HfSr<sub>2</sub>Te<sub>4</sub> in Pbam / r2SCAN / calculated band gap: 0.75 eV